Ti2V2O7 (P1, No. 1) / r2SCAN+U and HSE06 / maximum longitudinal piezoelectric coefficient e_33*: 0.46 C m⁻² / largest longitudinal piezoelectric charge coefficient: 2.8 pC/N / largest shear piezoelectric strain coefficient: 11.3 pC/N / magnitude of the hydrostatic piezoelectric coefficient d_h: 4.9 pC/N / effective g_33 along the optimum direction: 33.9 mV m/N / largest electromechanical coupling k_t²: 0.4 %
Zr2Pd2InBi (I-42d, No. 122) / DFT-r2SCAN / maximum longitudinal piezoelectric coefficient e_33*: 0.03 C m⁻² / largest longitudinal piezoelectric charge coefficient: 0.3 pC/N / largest shear piezoelectric strain coefficient: 0.7 pC/N / magnitude of the hydrostatic piezoelectric coefficient d_h: 0.0 pC/N / effective g_33 along the optimum direction: 1.2 mV m/N / largest electromechanical coupling k_t²: 0.0 %
C3H4AgN3 (Pna21, No. 33) / r2SCAN+rVV10 and r2SCAN / maximum longitudinal piezoelectric coefficient e_33*: 0.16 C m⁻² / magnitude of the hydrostatic piezoelectric coefficient d_h: 2.2 pC/N / largest electromechanical coupling k_t²: 1.6 % / maximum e_31,f of a clamped film: 0.21 C m⁻² / maximum piezoelectric energy-harvesting figure of merit (FOM): 1.3 GPa
Zn2GeSiAs4 (I-4) / DFT-r2SCAN / maximum longitudinal piezoelectric coefficient e_33*: 0.12 C m⁻² / largest longitudinal piezoelectric charge coefficient: 1.0 pC/N / largest shear piezoelectric strain coefficient: 2.7 pC/N / magnitude of the hydrostatic piezoelectric coefficient d_h: 0.0 pC/N / effective g_33 along the optimum direction: 8.1 mV m/N / largest electromechanical coupling k_t²: 0.1 %
Li4Zn(NH2)6 (C2221) / DFT-r2SCAN / maximum longitudinal piezoelectric coefficient e_33*: 0.00 C m⁻² / largest longitudinal piezoelectric charge coefficient: 0.2 pC/N / largest shear piezoelectric strain coefficient: 2.1 pC/N / magnitude of the hydrostatic piezoelectric coefficient d_h: 0.0 pC/N / effective g_33 along the optimum direction: 3.5 mV m/N / largest electromechanical coupling k_t²: 0.0 %
TlNb2PS10 (Pc, No. 7) / r2SCAN+rVV10 and r2SCAN / maximum longitudinal piezoelectric coefficient e_33*: 0.30 C m⁻² / largest longitudinal piezoelectric charge coefficient: 9.4 pC/N / largest shear piezoelectric strain coefficient: 14.6 pC/N / magnitude of the hydrostatic piezoelectric coefficient d_h: 6.7 pC/N / effective g_33 along the optimum direction: 88.1 mV m/N / largest electromechanical coupling k_t²: 2.2 %
Ga5P3Se2S (Pmm2, No. 25) / DFT-r2SCAN / maximum longitudinal piezoelectric coefficient e_33*: 0.23 C m⁻² / largest longitudinal piezoelectric charge coefficient: 2.0 pC/N / largest shear piezoelectric strain coefficient: 4.9 pC/N / magnitude of the hydrostatic piezoelectric coefficient d_h: 1.0 pC/N / effective g_33 along the optimum direction: 21.2 mV m/N / largest electromechanical coupling k_t²: 0.4 %
SrGaSbO (P63mc) / DFT-r2SCAN / maximum longitudinal piezoelectric coefficient e_33*: 0.42 C m⁻² / largest longitudinal piezoelectric charge coefficient: 7.0 pC/N / largest shear piezoelectric strain coefficient: 16.0 pC/N / magnitude of the hydrostatic piezoelectric coefficient d_h: 3.7 pC/N / effective g_33 along the optimum direction: 59.7 mV m/N / largest electromechanical coupling k_t²: 1.8 %
CrSnAsO6 (P42nm, No. 102) / r2SCAN+U and HSE06 / maximum longitudinal piezoelectric coefficient e_33*: 0.06 C m⁻² / largest longitudinal piezoelectric charge coefficient: 0.2 pC/N / largest shear piezoelectric strain coefficient: 0.3 pC/N / magnitude of the hydrostatic piezoelectric coefficient d_h: 0.1 pC/N / effective g_33 along the optimum direction: 2.2 mV m/N / largest electromechanical coupling k_t²: 0.0 %
CaAgSb (P63mc, No. 186) / r2SCAN+rVV10 and r2SCAN / maximum longitudinal piezoelectric coefficient e_33*: 0.73 C m⁻² / largest longitudinal piezoelectric charge coefficient: 11.4 pC/N / largest shear piezoelectric strain coefficient: 11.9 pC/N / magnitude of the hydrostatic piezoelectric coefficient d_h: 5.0 pC/N / effective g_33 along the optimum direction: 53.5 mV m/N / largest electromechanical coupling k_t²: 3.1 %
NiAsO4 (I41md, No. 109) / r2SCAN+U and HSE06 / maximum longitudinal piezoelectric coefficient e_33*: 1.74 C m⁻² / largest longitudinal piezoelectric charge coefficient: 7.7 pC/N / largest shear piezoelectric strain coefficient: 10.6 pC/N / magnitude of the hydrostatic piezoelectric coefficient d_h: 3.7 pC/N / effective g_33 along the optimum direction: 44.9 mV m/N / largest electromechanical coupling k_t²: 4.2 %
BaCuAsS4 (I-4, No. 82) / r2SCAN+rVV10 and r2SCAN / maximum longitudinal piezoelectric coefficient e_33*: 0.22 C m⁻² / largest longitudinal piezoelectric charge coefficient: 7.3 pC/N / largest shear piezoelectric strain coefficient: 15.4 pC/N / magnitude of the hydrostatic piezoelectric coefficient d_h: 0.0 pC/N / effective g_33 along the optimum direction: 74.7 mV m/N / largest electromechanical coupling k_t²: 0.9 %
CdGeAsP (Cc, No. 9) / DFT-r2SCAN / maximum longitudinal piezoelectric coefficient e_33*: 0.08 C m⁻² / largest longitudinal piezoelectric charge coefficient: 0.8 pC/N / largest shear piezoelectric strain coefficient: 3.1 pC/N / magnitude of the hydrostatic piezoelectric coefficient d_h: 0.5 pC/N / effective g_33 along the optimum direction: 5.9 mV m/N / largest electromechanical coupling k_t²: 0.0 %
ordered Sc0.25Ga0.75N (Cm, No. 8) / DFT-r2SCAN / maximum longitudinal piezoelectric coefficient e_33*: 1.02 C m⁻² / largest longitudinal piezoelectric charge coefficient: 5.7 pC/N / largest shear piezoelectric strain coefficient: 8.3 pC/N / magnitude of the hydrostatic piezoelectric coefficient d_h: 0.6 pC/N / effective g_33 along the optimum direction: 50.4 mV m/N / largest electromechanical coupling k_t²: 3.4 %
Fe2ScSnO6 (P1, No. 1) / r2SCAN+U and HSE06 / maximum longitudinal piezoelectric coefficient e_33*: 0.57 C m⁻² / largest longitudinal piezoelectric charge coefficient: 2.5 pC/N / largest shear piezoelectric strain coefficient: 7.0 pC/N / magnitude of the hydrostatic piezoelectric coefficient d_h: 1.6 pC/N / effective g_33 along the optimum direction: 17.8 mV m/N / largest electromechanical coupling k_t²: 0.8 %
alpha-LiNbWO6 / DFT-r2SCAN / maximum longitudinal piezoelectric coefficient e_33*: 1.67 C m⁻² / largest longitudinal piezoelectric charge coefficient: 17.7 pC/N / largest shear piezoelectric strain coefficient: 45.6 pC/N / magnitude of the hydrostatic piezoelectric coefficient d_h: 0.0 pC/N / effective g_33 along the optimum direction: 11.5 mV m/N / largest electromechanical coupling k_t²: 0.8 %
Bi3GaS6 (Cmc21, No. 36) / r2SCAN+rVV10 and r2SCAN / maximum longitudinal piezoelectric coefficient e_33*: 1.43 C m⁻² / largest longitudinal piezoelectric charge coefficient: 33.6 pC/N / largest shear piezoelectric strain coefficient: 78.9 pC/N / magnitude of the hydrostatic piezoelectric coefficient d_h: 13.0 pC/N / effective g_33 along the optimum direction: 57.8 mV m/N / largest electromechanical coupling k_t²: 3.3 %
Ag2MgGeTe4 (I-42m, No. 121) / r2SCAN+rVV10 and r2SCAN / maximum longitudinal piezoelectric coefficient e_33*: 0.08 C m⁻² / largest longitudinal piezoelectric charge coefficient: 2.3 pC/N / largest shear piezoelectric strain coefficient: 4.3 pC/N / magnitude of the hydrostatic piezoelectric coefficient d_h: 0.0 pC/N / effective g_33 along the optimum direction: 21.0 mV m/N / largest electromechanical coupling k_t²: 0.1 %
Li3VO4·6H2O (R3, No. 146) / DFT-r2SCAN / maximum longitudinal piezoelectric coefficient e_33*: 0.08 C m⁻² / largest longitudinal piezoelectric charge coefficient: 2.1 pC/N / largest shear piezoelectric strain coefficient: 3.4 pC/N / magnitude of the hydrostatic piezoelectric coefficient d_h: 1.1 pC/N / effective g_33 along the optimum direction: 39.4 mV m/N / largest electromechanical coupling k_t²: 0.2 %
ordered Cd0.8Zn0.2S (R3m, No. 160) / DFT-r2SCAN / maximum longitudinal piezoelectric coefficient e_33*: 0.29 C m⁻² / largest longitudinal piezoelectric charge coefficient: 5.4 pC/N / largest shear piezoelectric strain coefficient: 9.7 pC/N / magnitude of the hydrostatic piezoelectric coefficient d_h: 0.5 pC/N / effective g_33 along the optimum direction: 63.6 mV m/N / largest electromechanical coupling k_t²: 1.0 %
CaMg2Al2N4 (Cm, No. 8) / DFT-r2SCAN / maximum longitudinal piezoelectric coefficient e_33*: 1.23 C m⁻² / largest longitudinal piezoelectric charge coefficient: 9.4 pC/N / largest shear piezoelectric strain coefficient: 23.5 pC/N / magnitude of the hydrostatic piezoelectric coefficient d_h: 2.0 pC/N / effective g_33 along the optimum direction: 57.3 mV m/N / largest electromechanical coupling k_t²: 4.1 %
BaRhTeO6 (P312, No. 149) / r2SCAN and HSE06 / maximum longitudinal piezoelectric coefficient e_33*: 0.21 C m⁻² / largest longitudinal piezoelectric charge coefficient: 2.8 pC/N / largest shear piezoelectric strain coefficient: 6.2 pC/N / magnitude of the hydrostatic piezoelectric coefficient d_h: 0.0 pC/N / effective g_33 along the optimum direction: 26.5 mV m/N / largest electromechanical coupling k_t²: 0.2 %
SeS (P212121, No. 19) / r2SCAN+rVV10 and r2SCAN / maximum longitudinal piezoelectric coefficient e_33*: 0.02 C m⁻² / largest longitudinal piezoelectric charge coefficient: 1.3 pC/N / largest shear piezoelectric strain coefficient: 4.4 pC/N / magnitude of the hydrostatic piezoelectric coefficient d_h: 0.0 pC/N / effective g_33 along the optimum direction: 20.8 mV m/N / largest electromechanical coupling k_t²: 0.0 %
Sr2SiSe4 (Ama2, No. 40) / r2SCAN+rVV10 and r2SCAN / maximum longitudinal piezoelectric coefficient e_33*: 0.52 C m⁻² / largest longitudinal piezoelectric charge coefficient: 15.5 pC/N / largest shear piezoelectric strain coefficient: 31.3 pC/N / magnitude of the hydrostatic piezoelectric coefficient d_h: 0.7 pC/N / effective g_33 along the optimum direction: 141 mV m/N / largest electromechanical coupling k_t²: 4.6 %
AlPO4 (C2, No. 5) / DFT-r2SCAN / maximum longitudinal piezoelectric coefficient e_33*: 0.06 C m⁻² / largest longitudinal piezoelectric charge coefficient: 1.6 pC/N / largest shear piezoelectric strain coefficient: 2.3 pC/N / effective g_33 along the optimum direction: 50.4 mV m/N / largest electromechanical coupling k_t²: 0.3 % / maximum TSM electromechanical coupling k²: 0.2 %
ZrV2O6 (Cm, No. 8) / r2SCAN+U and HSE06 / maximum longitudinal piezoelectric coefficient e_33*: 2.21 C m⁻² / largest longitudinal piezoelectric charge coefficient: 18.0 pC/N / largest shear piezoelectric strain coefficient: 23.5 pC/N / magnitude of the hydrostatic piezoelectric coefficient d_h: 8.3 pC/N / effective g_33 along the optimum direction: 40.1 mV m/N / largest electromechanical coupling k_t²: 5.5 %
CsZn2(BO3)Cl2 (R32, No. 155) / DFT-r2SCAN / maximum longitudinal piezoelectric coefficient e_33*: 0.12 C m⁻² / largest longitudinal piezoelectric charge coefficient: 2.6 pC/N / largest shear piezoelectric strain coefficient: 5.9 pC/N / magnitude of the hydrostatic piezoelectric coefficient d_h: 0.0 pC/N / effective g_33 along the optimum direction: 62.8 mV m/N / largest electromechanical coupling k_t²: 0.4 %
ScSnO2F (P4mm, No. 99) / DFT-r2SCAN / maximum longitudinal piezoelectric coefficient e_33*: 0.81 C m⁻² / largest longitudinal piezoelectric charge coefficient: 55.6 pC/N / largest shear piezoelectric strain coefficient: 54.6 pC/N / magnitude of the hydrostatic piezoelectric coefficient d_h: 27.8 pC/N / effective g_33 along the optimum direction: 455 mV m/N / largest electromechanical coupling k_t²: 19.8 %
Ca2MgAsP (Cmc21, No. 36) / DFT-r2SCAN / maximum longitudinal piezoelectric coefficient e_33*: 0.26 C m⁻² / largest longitudinal piezoelectric charge coefficient: 5.1 pC/N / largest shear piezoelectric strain coefficient: 10.3 pC/N / magnitude of the hydrostatic piezoelectric coefficient d_h: 1.1 pC/N / effective g_33 along the optimum direction: 39.1 mV m/N / largest electromechanical coupling k_t²: 0.6 %
SiO2 (I-43m, No. 217) / DFT-r2SCAN / maximum longitudinal piezoelectric coefficient e_33*: 0.11 C m⁻² / largest longitudinal piezoelectric charge coefficient: 2.8 pC/N / largest shear piezoelectric strain coefficient: 4.9 pC/N / magnitude of the hydrostatic piezoelectric coefficient d_h: 0.0 pC/N / effective g_33 along the optimum direction: 101 mV m/N / largest electromechanical coupling k_t²: 1.0 %
Tl3Cu3Ta2S8 (C2) / r2SCAN+rVV10 and r2SCAN / maximum longitudinal piezoelectric coefficient e_33*: 0.11 C m⁻² / largest longitudinal piezoelectric charge coefficient: 5.7 pC/N / largest shear piezoelectric strain coefficient: 16.5 pC/N / magnitude of the hydrostatic piezoelectric coefficient d_h: 2.9 pC/N / effective g_33 along the optimum direction: 38.6 mV m/N / largest electromechanical coupling k_t²: 0.2 %
Mg2ZrSnO6 (R3, No. 146) / DFT-r2SCAN / maximum longitudinal piezoelectric coefficient e_33*: 0.60 C m⁻² / largest longitudinal piezoelectric charge coefficient: 2.0 pC/N / largest shear piezoelectric strain coefficient: 4.6 pC/N / magnitude of the hydrostatic piezoelectric coefficient d_h: 3.2 pC/N / effective g_33 along the optimum direction: 16.8 mV m/N / largest electromechanical coupling k_t²: 0.9 %